{"formula": "amorphous SiO2 with 4.1 F per nm²", "case": "etch step (*O)SiF3 + HF(g) + HF(g) → *OH + HF(g) + SiF4(g) (HF breaking the last Si-O back bond, with a second HF as the proton's relay; once the site has reacted with 2 HF), at the Si that starts bonded to F at 1.56, F at 1.57, F at 1.57 and O at 1.60 Å, whose 1.60 Å bond breaks, 1.45 nm² cell", "xc": "rev-vdW-DF2//r2SCAN+rVV10", "remark": "r2SCAN+rVV10 missed its lab check on barriers; one patch of a glass that a learned potential made; one site of one small amorphous model; the surface is metastable, as it has a lower form", "barrier height ΔE‡ above the adsorbed pre-reaction complex [eV]": 1.22, "ETS (relative to separated reactants) [eV]": 0.25, "reverse activation barrier with respect to the adsorbed final state [eV]": 0.74}